Simulation summary

Crystal; Symmetry; Case; Method; Result
Ag(11-20) slab; R-3m; 4.3 Å film; r2SCAN; "average nearest-neighbour interatomic distance 2.798 angstrom; slab thickness between the outermost nuclei 2.776 angstrom; minimum distance between any two atoms 2.768 angstrom"
ordered Sc0.6Ga0.4N(001) slab; C2/m; 14.8 Å film; PBEsol; "average nearest-neighbour interatomic distance 2.053 angstrom; slab thickness between the outermost nuclei 13.76 angstrom; minimum distance between any two atoms 1.921 angstrom"
defect stannite Ga2ZnS4(101) slab; -; 18.6 Å film; r2SCAN; "average nearest-neighbour interatomic distance 2.260 angstrom; slab thickness between the outermost nuclei 17.82 angstrom"
Ru-Ni-Ag-Al compound RuNiAgAl2; I4mm; (110) facet, 4.2 Å film; PBEsol; "average nearest-neighbour interatomic distance 2.446 angstrom; slab thickness between the outermost nuclei 2.215 angstrom; minimum distance between any two atoms 2.307 angstrom"
B3AlN4(11-20) slab; P3m1; 5.4 Å film; PBEsol; "average nearest-neighbour interatomic distance 1.472 angstrom; slab thickness between the outermost nuclei 4.876 angstrom; minimum distance between any two atoms 1.406 angstrom"
rock-salt CaS(001) slab; Fm-3m; 5.6 Å film; PBEsol; "average nearest-neighbour interatomic distance 2.769 angstrom; slab thickness between the outermost nuclei 2.903 angstrom; minimum distance between any two atoms 2.769 angstrom"
In-Al compound InAl5; C2/m; (010) facet, 18.2 Å film; PBE; "average nearest-neighbour interatomic distance 2.867 angstrom; slab thickness between the outermost nuclei 16.13 angstrom; minimum distance between any two atoms 2.840 angstrom"
tetragonal HfO2(101) slab; -; 11.7 Å film; PBEsol; "average nearest-neighbour interatomic distance 2.063 angstrom; slab thickness between the outermost nuclei 10.35 angstrom; minimum distance between any two atoms 2.039 angstrom"